Calculated properties

formula; space group; system; functional; remark; result
NiCo₄Ge₂; R3̄m; ε_biax = -0.75% in the (0001) plane; SevenNet-l3i5 (machine-learned potential); -; "elastic strain energy 1.507 meV atom⁻¹; average in-plane normal stress (+ tensile, − compressive) -2.620 GPa"
FeSbO₄; I4₁md; ε_biax = -1.2% in the (001) plane; DFT (r2SCAN); -; "elastic strain energy 3.442 meV atom⁻¹; average in-plane normal stress (+ tensile, − compressive) -4.238 GPa"
Pb7SnS6Se2; C2/m; -0.5% biaxial strain in the (100) plane; DFT (r2SCAN); -; "elastic strain energy 0.381 meV atom⁻¹; average in-plane normal stress (+ tensile, − compressive) -0.415 GPa"
InAl₅Sb₆; Pm; ε_biax = -0.5% in the (001) plane; PET-OMAD-S (machine-learned potential); -; "elastic strain energy 0.482 meV atom⁻¹; average in-plane normal stress (+ tensile, − compressive) -0.537 GPa"
α-Al₄SiC₄; -; (0001) in-plane biaxial strain of -3%, no out-of-plane cell relaxation; PET-OMAD-S+D3(BJ) (machine-learned potential); -; "elastic strain energy 32.79 meV atom⁻¹; average in-plane normal stress (+ tensile, − compressive) -17.18 GPa"
Cu₂HgSnSe₂S₂; Fmm2; ε_biax = -0.8% in the (001) plane; DFT (r2SCAN); -; "elastic strain energy 0.676 meV atom⁻¹; average in-plane normal stress (+ tensile, − compressive) -0.535 GPa"
HfRhCoGa; F4̄3m; [110], [001] shear strain component = +3.6%; SevenNet-l3i5 (machine-learned potential); -; "elastic strain energy 2.169 meV atom⁻¹; shear stress τ 1.232 GPa"
Ag₂Zn₅Al; Pbam; ε_biax = +1% in the (010) plane; SevenNet-l3i5 (machine-learned potential); -; "elastic strain energy 0.378 meV atom⁻¹; average in-plane normal stress (+ tensile, − compressive) 0.415 GPa"
YBO₂Se; Cmc2₁; +2.4% strain applied along the [010] axis; DFT (PBEsol); -; "elastic strain energy 1.896 meV atom⁻¹; uniaxial stress σ (positive in tension) 1.450 GPa"
Au₄AgCuAl₂; R3̄m; [112̄0], [11̄00] shear strain component = +6.75%; EAM (force field); -; "elastic strain energy 5.883 meV atom⁻¹; shear stress τ 1.701 GPa"
TiNiCu₄Al₂; Pmmm; ε_biax = -1% in the (010) plane; SevenNet-0 (machine-learned potential); doubtful: it relaxed to a cell whose proportions differ from the given one's by over 8%; "elastic strain energy 1.342 meV atom⁻¹; average in-plane normal stress (+ tensile, − compressive) -1.697 GPa"
zeta′-Au₅Sn; -; ε_biax = -3% in the (0001) plane; PET-OMat-S (machine-learned potential); -; "elastic strain energy 11.64 meV atom⁻¹; average in-plane normal stress (+ tensile, − compressive) -3.635 GPa"
NaLa₂TaO₆; P2₁/c; ε_biax = -1.5% in the (001) plane; PET-OMAD-S (machine-learned potential); -; "elastic strain energy 3.519 meV atom⁻¹; average in-plane normal stress (+ tensile, − compressive) -2.809 GPa"
Cr₃C₂; Cmcm; +2.4% [010] uniaxial strain, lateral dimensions fixed; MACE-MPA-0 (machine-learned potential); -; "elastic strain energy 6.162 meV atom⁻¹; uniaxial stress σ (positive in tension) 9.268 GPa"
Ir₇Ni₃; C2/m; (001) in-plane biaxial strain of +2.25%, no out-of-plane cell relaxation; SevenNet-0 (machine-learned potential); -; "elastic strain energy 26.36 meV atom⁻¹; average in-plane normal stress (+ tensile, − compressive) 13.01 GPa"
BAlN₂; Pca2₁; ε_biax = -1.5% in the (001) plane; PET-OMAD-S (machine-learned potential); -; "elastic strain energy 6.511 meV atom⁻¹; average in-plane normal stress (+ tensile, − compressive) -9.034 GPa"
rutile MgF₂; P4₂/mnm; (001) in-plane biaxial strain of -3%, no out-of-plane cell relaxation; DFT (PBEsol); -; "elastic strain energy 17.00 meV atom⁻¹; average in-plane normal stress (+ tensile, − compressive) -8.053 GPa"
Nb₃B₂; P4/mbm; ε_biax = -1.2% in the (001) plane; MACE-MPA-0 (machine-learned potential); -; "elastic strain energy 6.358 meV atom⁻¹; average in-plane normal stress (+ tensile, − compressive) -6.725 GPa"
Bi₂O₂Se; I4/mmm; [001], [100] shear strain component = +2.25%; DFT (r2SCAN); -; "elastic strain energy 0.267 meV atom⁻¹; shear stress τ 0.224 GPa"
Hg₃TeSe₂; Cmc2₁; -1% strain applied along the [001] axis; GAM; -; "elastic strain energy 0.595 meV atom⁻¹; uniaxial stress σ (positive in tension) -0.475 GPa"
Y₃Ni₂MnAl₃; P6̄2m; ε_biax = -2.25% in the (0001) plane; MACE-MPA-0 (machine-learned potential); -; "elastic strain energy 4.094 meV atom⁻¹; average in-plane normal stress (+ tensile, − compressive) -1.595 GPa"
WFeB2; Pnma; +2% uniaxial strain along [001]; PET-OMat-S (machine-learned potential); -; "elastic strain energy 3.531 meV atom⁻¹; uniaxial stress σ (positive in tension) 5.476 GPa"
Co₂Pt₂Ni₃; R3̄m; -3.6% strain applied along the [11̄00] axis; EAM (force field); -; "elastic strain energy 7.781 meV atom⁻¹; uniaxial stress σ (positive in tension) -5.516 GPa"
In₂Al₅P₆As; R3m; ε_biax = +1.5% in the (112̄0) plane; PET-OMAD-S (machine-learned potential); -; "elastic strain energy 4.446 meV atom⁻¹; average in-plane normal stress (+ tensile, − compressive) 2.145 GPa"